Calculated properties

Q: What does r2SCAN on HSE06 geometries give for the Ti_Hf-Si_Hf associate in ferroelectric orthorhombic hafnium(IV) oxide (charge -3, spin 3/2, about C1 symmetry, nucleus: O with 1 Si at 1.67 Å, 1 Hf at 2.11 Å and 1 Ti at 2.20 Å, 2.2 Å from the atom with the most spin) (remark: a state with opposed spins is lower; the ground state is unsure; the electron may be partly the host's own; in a test radical the isotropic part was over 25% off the all-electron value)?
A: The isotropic ¹⁷O hyperfine constant A_iso is -15.6 MHz and the anisotropic part b of the ¹⁷O hyperfine interaction (A∥ = a_iso + 2b) is -2.86 MHz.

Q: What does r2SCAN on HSE06 geometries give for Zr on Al's site next to Zr on Al's site in alpha-Al2O3 (R-3c) (charge +1, spin 1/2, about D3 symmetry, nucleus: O with 2 Al at 1.86 Å and 2 Zr at 2.16 Å, 2.16 Å from the atom with the most spin, mean of 3 alike) (remark: in a test radical the isotropic part was over 25% off the all-electron value)?
A: The isotropic ¹⁷O hyperfine constant A_iso is -11.2 MHz and the anisotropic part b of the ¹⁷O hyperfine interaction (A∥ = a_iso + 2b) is -5.55 MHz.